Al(CH3C(O)CHC(O)CH3)Cl2 adsorbed at the Al/Sc-terminated (111) face of Al3Sc (acac: acetylacetonate) was studied in detailed balance with unit sticking on r²SCAN+rVV10//rev-vdW-DF2 (remark: the same calculation in rev-vdW-DF2 missed its lab check on binding energies), where its log10 of the thermal desorption rate constant k_des in s⁻¹ at 200 °C equals -1.0, its log10 of the thermal desorption rate constant k_des in s⁻¹ at 300 °C equals 2.5 and its log10 of the thermal desorption rate constant k_des in s⁻¹ at 400 °C equals 4.9.
Within detailed balance with unit sticking on rev-vdW-DF2, the AlH2(acac) adsorbate on Mo(110) (acac: acetylacetonate) (remark: this method missed its lab check on binding energies; some starts fell apart, so it may be short-lived) is found to have a log10 of the thermal desorption rate constant k_des in s⁻¹ at 200 °C of -18.1, a log10 of the thermal desorption rate constant k_des in s⁻¹ at 300 °C of -11.5 and a log10 of the thermal desorption rate constant k_des in s⁻¹ at 400 °C of -6.9.
CH4 adsorbed on the Ir (211) facet was studied in detailed balance with unit sticking on rev-vdW-DF2 (remark: this method missed its lab check on binding energies), where its log10 of the thermal desorption rate constant k_des in s⁻¹ at 200 °C equals 11.6, its log10 of the thermal desorption rate constant k_des in s⁻¹ at 300 °C equals 11.9 and its log10 of the thermal desorption rate constant k_des in s⁻¹ at 400 °C equals 12.0.
HCN adsorbed on C54-TiSi2(111) with Si termination was studied in detailed balance with unit sticking on RPBE//rev-vdW-DF2 (remark: the same calculation in rev-vdW-DF2 missed its lab check on binding energies), where its log10 of the thermal desorption rate constant k_des in s⁻¹ at 200 °C equals 9.9, its log10 of the thermal desorption rate constant k_des in s⁻¹ at 300 °C equals 11.2 and its log10 of the thermal desorption rate constant k_des in s⁻¹ at 400 °C equals 12.1.
Within detailed balance with unit sticking on rev-vdW-DF2, AlH(N(CH3)2)2 adsorbed on Al-terminated Al3Ti(110) (remark: this method missed its lab check on binding energies) is found to have a log10 of the thermal desorption rate constant k_des in s⁻¹ at 200 °C of -9.4, a log10 of the thermal desorption rate constant k_des in s⁻¹ at 300 °C of -4.4 and a log10 of the thermal desorption rate constant k_des in s⁻¹ at 400 °C of -0.9.
atomic Br adsorbed on Si-terminated Mo3Si(110) was studied in detailed balance with unit sticking on optB88-vdW//rev-vdW-DF2 (remark: the same calculation in rev-vdW-DF2 missed its lab check on binding energies), where its log10 of the thermal desorption rate constant k_des in s⁻¹ at 200 °C equals -16.8, its log10 of the thermal desorption rate constant k_des in s⁻¹ at 300 °C equals -11.5 and its log10 of the thermal desorption rate constant k_des in s⁻¹ at 400 °C equals -7.7.
Within detailed balance with unit sticking on rev-vdW-DF2, Rh(CH2CHCH2)(CO)2 adsorbed on the Al/Rh-terminated RhAl(110) surface (remark: this method missed its lab check on binding energies) is found to have a log10 of the thermal desorption rate constant k_des in s⁻¹ at 200 °C of -12.1, a log10 of the thermal desorption rate constant k_des in s⁻¹ at 300 °C of -6.8 and a log10 of the thermal desorption rate constant k_des in s⁻¹ at 400 °C of -3.1.
Within detailed balance with unit sticking on rev-vdW-DF2, SiH3N(C(CH3)(NCH3))(CH3) on a δ-Ni2Si(100) surface with an outermost Ni layer (Miller indices for b < a < c) (remark: this method missed its lab check on binding energies; some starts fell apart, so it may be short-lived) is found to have a log10 of the thermal desorption rate constant k_des in s⁻¹ at 200 °C of -10.0, a log10 of the thermal desorption rate constant k_des in s⁻¹ at 300 °C of -4.8 and a log10 of the thermal desorption rate constant k_des in s⁻¹ at 400 °C of -1.2.
Within detailed balance with unit sticking on rev-vdW-DF2, the Al/Ir-terminated IrAl(110) surface with adsorbed Al(N(CH3)2)2Cl (remark: this method missed its lab check on binding energies) is found to have a log10 of the thermal desorption rate constant k_des in s⁻¹ at 200 °C of -10.9, a log10 of the thermal desorption rate constant k_des in s⁻¹ at 300 °C of -5.6 and a log10 of the thermal desorption rate constant k_des in s⁻¹ at 400 °C of -1.8.
CH3C(CH2)CH3 adsorbed on Al-terminated RuAl(100) was studied in detailed balance with unit sticking on r²SCAN+rVV10//rev-vdW-DF2 (remark: the same calculation in rev-vdW-DF2 missed its lab check on binding energies), where its log10 of the thermal desorption rate constant k_des in s⁻¹ at 200 °C equals 10.5, its log10 of the thermal desorption rate constant k_des in s⁻¹ at 300 °C equals 11.6 and its log10 of the thermal desorption rate constant k_des in s⁻¹ at 400 °C equals 12.4.
Within detailed balance with unit sticking on RPBE//rev-vdW-DF2, adsorbed SiBr4 on the Mo–Si-terminated t-MoSi2(110) surface (t = tetragonal) (remark: the same calculation in rev-vdW-DF2 missed its lab check on binding energies) is found to have a log10 of the thermal desorption rate constant k_des in s⁻¹ at 200 °C of 6.7, a log10 of the thermal desorption rate constant k_des in s⁻¹ at 300 °C of 8.3 and a log10 of the thermal desorption rate constant k_des in s⁻¹ at 400 °C of 9.4.
Within detailed balance with unit sticking on RPBE//rev-vdW-DF2, CH3NCCH2 adsorbed on Si-terminated CoSi2(111) (remark: the same calculation in rev-vdW-DF2 missed its lab check on binding energies) is found to have a log10 of the thermal desorption rate constant k_des in s⁻¹ at 200 °C of 5.0, a log10 of the thermal desorption rate constant k_des in s⁻¹ at 300 °C of 7.4 and a log10 of the thermal desorption rate constant k_des in s⁻¹ at 400 °C of 9.0.